Calculated properties

| crystal | symmetry | theory | result |
|---|---|---|---|
| monoclinic MnH2Se2 | C2/m | r2SCAN+rVV10 | mean Bader charge on manganese atoms 1.16 e; mean Bader charge on hydrogen atoms -0.01 e; mean Bader charge on selenium atoms -0.58 e |
| orthorhombic ZnAg4Ca | Pmma | r²SCAN | mean Bader charge on calcium atoms 1.42 e; mean Bader charge on silver atoms -0.38 e; mean Bader charge on zinc atoms 0.12 e |
| orthorhombic ordered W0.8125Mo0.1875 | Amm2 | r²SCAN | mean Bader charge on tungsten atoms -0.03 e; mean Bader charge on molybdenum atoms 0.13 e |
| monoclinic SrBiO4B | P21/c | r²SCAN | mean Bader charge on strontium atoms 1.65 e; mean Bader charge on bismuth atoms 1.94 e; mean Bader charge on boron atoms 2.39 e; mean Bader charge on oxygen atoms -1.49 e |
| orthorhombic CuSr2Ge3 | Fmmm | r²SCAN | mean Bader charge on strontium atoms 1.39 e; mean Bader charge on copper atoms -0.37 e; mean Bader charge on germanium atoms -0.80 e |
| monoclinic C9H14Cl2OTi | P21 | r2SCAN+rVV10 | mean Bader charge on titanium atoms 1.94 e; mean Bader charge on hydrogen atoms 0.06 e; mean Bader charge on carbon atoms -0.04 e; mean Bader charge on oxygen atoms -1.14 e; mean Bader charge on chlorine atoms -0.63 e |
| LaCeBr6 | P-6 | r2SCAN+U | mean Bader charge on lanthanum atoms 2.03 e; mean Bader charge on cerium atoms 2.02 e; mean Bader charge on bromine atoms -0.68 e |
| cubic Ca4Li3KCl12 | Im-3 | r2SCAN+rVV10 | mean Bader charge on potassium atoms 0.89 e; mean Bader charge on lithium atoms 0.92 e; mean Bader charge on calcium atoms 1.60 e; mean Bader charge on chlorine atoms -0.84 e |
| triclinic ScPSe2S2 | P-1 | r2SCAN+rVV10 | mean Bader charge on scandium atoms 1.83 e; mean Bader charge on phosphorus atoms 1.00 e; mean Bader charge on selenium atoms -0.54 e; mean Bader charge on sulfur atoms -0.88 e |
| MgRh8 | I4/mmm | r²SCAN | mean Bader charge on magnesium atoms 1.61 e; mean Bader charge on rhodium atoms -0.20 e |
| tetragonal Rh2Ni4Y | I4/mmm | r²SCAN | mean Bader charge on yttrium atoms 1.71 e; mean Bader charge on nickel atoms -0.19 e; mean Bader charge on rhodium atoms -0.47 e |
| Sr2Ag2AsP | P-6m2 | r²SCAN | mean Bader charge on strontium atoms 1.45 e; mean Bader charge on silver atoms -0.23 e; mean Bader charge on arsenic atoms -1.17 e; mean Bader charge on phosphorus atoms -1.27 e |
| hexagonal InNb4C2N | P-6m2 | r²SCAN | mean Bader charge on niobium atoms 1.50 e; mean Bader charge on indium atoms -0.52 e; mean Bader charge on carbon atoms -1.91 e; mean Bader charge on nitrogen atoms -1.66 e |
| C16H8O10V2 | I4122 | r2SCAN+rVV10 | mean Bader charge on vanadium atoms 2.04 e; mean Bader charge on hydrogen atoms 0.21 e; mean Bader charge on carbon atoms 0.42 e; mean Bader charge on oxygen atoms -1.24 e |
| monoclinic In5Ru2La4 | P2/m | r²SCAN | mean Bader charge on lanthanum atoms 1.26 e; mean Bader charge on ruthenium atoms -1.28 e; mean Bader charge on indium atoms -0.49 e |
| orthorhombic NpO5I | Pna21 | r²SCAN | mean Bader charge on neptunium atoms 2.75 e; mean Bader charge on iodine atoms 2.69 e; mean Bader charge on oxygen atoms -1.09 e |